Task: estimate the rev-vdW-DF2 on r²SCAN+rVV10 geometries result for a single O atom on a freestanding h-BN monolayer with one B vacancy (remark: r2SCAN+rVV10 missed the one such barrier measured; a lower path may be missing; partly strain, at r2SCAN+rVV10's lattice constant).
Answer: energy at the permeation saddle point (free-atom limit taken as zero) -5.19 eV, energy relative to ½ O2 (at the transition state for passing through) -2.12 eV and energy relative to an adatom on the pristine sheet (at the transition state for passing through) -3.25 eV

Q: What does RPBE on r²SCAN+rVV10 geometries give for Ta single atom on pristine 1T-phase TiS2 monolayer, free-standing (remark: the same calculation in r2SCAN+rVV10 missed its lab check)?
A: The ΔE_TS for atom permeation, referenced to the gas-phase atom is -5.21 eV.

Task: estimate the r²SCAN+rVV10 result for one Sn atom on free-standing monolayer 1H-MoSe2 with a vacancy of one Mo and three of its Se neighbours (cut from the upper face) (remark: this method missed its lab check; the top is a crossing of two electronic states).
Answer: ΔE_TS for atom permeation, referenced to the gas-phase atom -2.85 eV, energy relative to bulk Sn at the transition state for passing through 0.54 eV and energy relative to an adatom on the pristine sheet at the transition state for passing through -1.73 eV

Task: estimate the RPBE-D3(0) on r²SCAN+rVV10 geometries result for one Br atom on free-standing graphene with a single C vacancy (remark: r2SCAN+rVV10 missed the one such barrier measured; partly strain, at r2SCAN+rVV10's lattice constant).
Answer: energy at the permeation saddle point (free-atom limit taken as zero) 3.43 eV and energy relative to ½ Br2 (at the transition state for passing through) 4.54 eV

Task: estimate the RPBE on r²SCAN+rVV10 geometries result for a single Hf atom on free-standing graphene with a divacancy whose rim is decorated with one H on each of its 4 atoms (remark: the same calculation in r2SCAN+rVV10 missed its lab check).
Answer: ΔE_TS for atom permeation, referenced to the gas-phase atom -1.34 eV and energy relative to an adatom on the pristine sheet at the transition state for passing through -0.46 eV

Task: estimate the RPBE on r²SCAN+rVV10 geometries result for Ti adatom on free-standing 1L 1H-MoS2 with one top-face S atom exchanged for O (remark: the same calculation in r2SCAN+rVV10 missed its lab check).
Answer: ΔE_TS for atom permeation, referenced to the gas-phase atom -0.12 eV and energy relative to an adatom on the pristine sheet at the transition state for passing through 1.96 eV

Task: estimate the rev-vdW-DF2 on r²SCAN+rVV10 geometries result for one W atom on free-standing monolayer 1H-MoS2 with Re in place of one Mo (remark: the same calculation in r2SCAN+rVV10 missed its lab check).
Answer: ΔE_TS for atom permeation, referenced to the gas-phase atom -2.52 eV and energy relative to an adatom on the pristine sheet at the transition state for passing through -0.38 eV

Q: What does r²SCAN+rVV10 give for Pd adatom on free-standing 1L 1H-MoS2 with one top-face S atom exchanged for O (remark: this method missed its lab check; the top is a crossing of two electronic states)?
A: The ΔE_TS for atom permeation, referenced to the gas-phase atom is 2.75 eV, the energy relative to bulk Pd at the transition state for passing through is 7.19 eV and the energy relative to an adatom on the pristine sheet at the transition state for passing through is 5.40 eV.

Task: estimate the RPBE on rev-vdW-DF2 geometries result for lone lithium atom on a free-standing one-layer 1H-NbS2 membrane with one vacant S column (two S atoms missing) (remark: the same calculation in r2SCAN+rVV10 missed its lab check).
Answer: ΔE_TS for atom permeation, referenced to the gas-phase atom -0.71 eV and energy relative to an adatom on the pristine sheet at the transition state for passing through 2.72 eV

Q: What does HSE06+rVV10 on r²SCAN+rVV10 geometries give for single Hf atom on a freestanding hexagonal-phase SiO2 bilayer, pristine (remark: the same calculation in r2SCAN+rVV10 missed its lab check)?
A: The ΔE_TS for atom permeation, referenced to the gas-phase atom is 0.80 eV.

Q: What does rev-vdW-DF2 on r²SCAN+rVV10 geometries give for Cu single atom on pristine 1T-phase HfSe2 monolayer, free-standing (remark: the same calculation in r2SCAN+rVV10 missed its lab check; may not be converged)?
A: The ΔE_TS for atom permeation, referenced to the gas-phase atom is -0.73 eV.

Q: What does RPBE on rev-vdW-DF2 geometries give for isolated W atom on defective free-standing ML 1H-NbS2 (one V_S, upper S sublayer) (remark: the same calculation in r2SCAN+rVV10 missed its lab check)?
A: The ΔE_TS for atom permeation, referenced to the gas-phase atom is -4.20 eV and the energy relative to an adatom on the pristine sheet at the transition state for passing through is 2.07 eV.

Q: What does r²SCAN+rVV10 give for one Ta atom on suspended single-layer 1H-MoS2 with a pair of neighbouring V_S in the upper face (remark: this method missed its lab check)?
A: The ΔE_TS for atom permeation, referenced to the gas-phase atom is -4.02 eV, the energy relative to bulk Ta at the transition state for passing through is 4.28 eV and the energy relative to an adatom on the pristine sheet at the transition state for passing through is -0.90 eV.

Task: estimate the HSE06+rVV10 on r²SCAN+rVV10 geometries result for one Sb atom on suspended monolayer 1H-MoS2 where the two S atoms of one column are both exchanged for O (remark: the same calculation in r2SCAN+rVV10 missed its lab check; the saddle is unconfirmed).
Answer: ΔE_TS for atom permeation, referenced to the gas-phase atom 4.81 eV and energy relative to an adatom on the pristine sheet at the transition state for passing through 5.11 eV

Task: estimate the rev-vdW-DF2 on r²SCAN+rVV10 geometries result for single Sr atom on a pristine 2D InSe sheet, one monolayer thick and freestanding (remark: the same calculation in r2SCAN+rVV10 missed its lab check; may not be converged).
Answer: ΔE_TS for atom permeation, referenced to the gas-phase atom -0.59 eV

Q: What does HSE06+rVV10 on r²SCAN+rVV10 geometries give for Cu adatom on free-standing graphene with a F-passivated six-atom pore (one ring missing), one F on each of the 6 rim atoms (remark: the same calculation in r2SCAN+rVV10 missed its lab check)?
A: The ΔE_TS for atom permeation, referenced to the gas-phase atom is 0.86 eV and the energy relative to an adatom on the pristine sheet at the transition state for passing through is 1.12 eV.

Q: What does r²SCAN+rVV10 give for one Ti atom on free-standing graphene with a divacancy whose 4 rim atoms are replaced by O (remark: this method missed its lab check)?
A: The ΔE_TS for atom permeation, referenced to the gas-phase atom is -1.95 eV, the energy relative to bulk Ti at the transition state for passing through is 2.93 eV and the energy relative to an adatom on the pristine sheet at the transition state for passing through is -0.45 eV.

Task: estimate the r²SCAN+rVV10 result for Cd single atom on pristine 1T-phase HfSe2 monolayer, free-standing (remark: this method missed its lab check; may not be converged).
Answer: ΔE_TS for atom permeation, referenced to the gas-phase atom 3.61 eV and energy relative to bulk Cd at the transition state for passing through 4.94 eV

Task: estimate the r²SCAN+rVV10 result for a single B atom on a freestanding h-BN monolayer with one N vacancy (the relaxed defect's two sides differ, and one is called the upper) (remark: r2SCAN+rVV10 missed the one such barrier measured; changing places with one of the sheet's atoms may be far easier).
Answer: energy at the permeation saddle point (free-atom limit taken as zero) -6.76 eV and energy relative to an adatom on the pristine sheet (at the transition state for passing through) -6.12 eV

Task: estimate the r²SCAN+rVV10 result for Mo adatom on free-standing graphene with a H-passivated six-atom pore (one ring missing), one H on each of the 6 rim atoms (remark: this method missed its lab check).
Answer: ΔE_TS for atom permeation, referenced to the gas-phase atom 2.41 eV, energy relative to bulk Mo at the transition state for passing through 8.41 eV and energy relative to an adatom on the pristine sheet at the transition state for passing through 2.71 eV

Q: What does rev-vdW-DF2 on r²SCAN+rVV10 geometries give for Cu adatom on a free-standing 1H-WS2 monolayer with two neighbouring V_S2 column vacancies, top and bottom S missing in each (remark: the same calculation in r2SCAN+rVV10 missed its lab check)?
A: The ΔE_TS for atom permeation, referenced to the gas-phase atom is -0.82 eV and the energy relative to an adatom on the pristine sheet at the transition state for passing through is 0.29 eV.

Task: estimate the HSE06+rVV10 on r²SCAN+rVV10 geometries result for lone aluminum atom on a free-standing one-layer 1H-MoTe2 membrane with one vacant Te column (two Te atoms missing) (remark: the same calculation in r2SCAN+rVV10 missed its lab check; may not be converged).
Answer: ΔE_TS for atom permeation, referenced to the gas-phase atom -3.06 eV and energy relative to an adatom on the pristine sheet at the transition state for passing through -1.31 eV

Q: What does rev-vdW-DF2 on r²SCAN+rVV10 geometries give for one Ta atom adsorbed on free-standing monolayer h-BN with a six-atom (one-ring) hole whose 6 rim atoms are each capped by one H (remark: the same calculation in r2SCAN+rVV10 missed its lab check)?
A: The ΔE_TS for atom permeation, referenced to the gas-phase atom is -1.14 eV and the energy relative to an adatom on the pristine sheet at the transition state for passing through is -0.47 eV.

Q: What does rev-vdW-DF2 on r²SCAN+rVV10 geometries give for a single Zr atom on free-standing graphene with a divacancy whose rim is decorated with one H on each of its 4 atoms (remark: the same calculation in r2SCAN+rVV10 missed its lab check)?
A: The ΔE_TS for atom permeation, referenced to the gas-phase atom is -2.44 eV and the energy relative to an adatom on the pristine sheet at the transition state for passing through is -0.29 eV.

Q: What does rev-vdW-DF2 on r²SCAN+rVV10 geometries give for W adatom on free-standing 1L 1H-WSe2 with one top-face Se atom exchanged for O (remark: the same calculation in r2SCAN+rVV10 missed its lab check; the top is a crossing of two electronic states)?
A: The ΔE_TS for atom permeation, referenced to the gas-phase atom is -1.22 eV and the energy relative to an adatom on the pristine sheet at the transition state for passing through is 0.10 eV.

Q: What does HSE06+rVV10 on r²SCAN+rVV10 geometries give for one Pb atom on free-standing graphene with a divacancy (remark: the same calculation in r2SCAN+rVV10 missed its lab check; the highest hop lies on one face, not in the crossing)?
A: The ΔE_TS for atom permeation, referenced to the gas-phase atom is -1.67 eV and the energy relative to an adatom on the pristine sheet at the transition state for passing through is -1.21 eV.

Task: estimate the RPBE on r²SCAN+rVV10 geometries result for isolated Sr atom on defective free-standing ML 1H-MoS2 (one V_S, upper S sublayer) (remark: the same calculation in r2SCAN+rVV10 missed its lab check; an electronic state is unsure).
Answer: ΔE_TS for atom permeation, referenced to the gas-phase atom 6.00 eV and energy relative to an adatom on the pristine sheet at the transition state for passing through 6.55 eV

Q: What does HSE06+rVV10 on r²SCAN+rVV10 geometries give for one Sb atom on free-standing graphene with a six-atom hole (one ring) (remark: the same calculation in r2SCAN+rVV10 missed its lab check; the saddle is unconfirmed)?
A: The ΔE_TS for atom permeation, referenced to the gas-phase atom is -5.97 eV and the energy relative to an adatom on the pristine sheet at the transition state for passing through is -5.78 eV.

Task: estimate the rev-vdW-DF2 on r²SCAN+rVV10 geometries result for lone indium atom on a free-standing one-layer 1H-MoTe2 membrane with one vacant Te column (two Te atoms missing) (remark: the same calculation in r2SCAN+rVV10 missed its lab check; the top is a crossing of two electronic states).
Answer: ΔE_TS for atom permeation, referenced to the gas-phase atom -0.95 eV and energy relative to an adatom on the pristine sheet at the transition state for passing through 0.20 eV

Task: estimate the r²SCAN+rVV10 result for Sn adatom on free-standing DV-graphene (remark: this method missed its lab check; the highest hop lies on one face, not in the crossing).
Answer: ΔE_TS for atom permeation, referenced to the gas-phase atom -1.80 eV, energy relative to bulk Sn at the transition state for passing through 1.59 eV and energy relative to an adatom on the pristine sheet at the transition state for passing through -1.34 eV

Task: estimate the RPBE on r²SCAN+rVV10 geometries result for one Co atom on free-standing monolayer 1T-PtS2 with two S vacancies, one in each face and as close as they can be (remark: the same calculation in r2SCAN+rVV10 missed its lab check; the saddle is unconfirmed; the empty opening is metastable).
Answer: ΔE_TS for atom permeation, referenced to the gas-phase atom -2.41 eV and energy relative to an adatom on the pristine sheet at the transition state for passing through -0.68 eV

Task: estimate the r²SCAN+rVV10 result for one Cu atom on free-standing pristine monolayer InSe (remark: this method missed its lab check; may not be converged).
Answer: ΔE_TS for atom permeation, referenced to the gas-phase atom -1.46 eV and energy relative to bulk Cu at the transition state for passing through 2.67 eV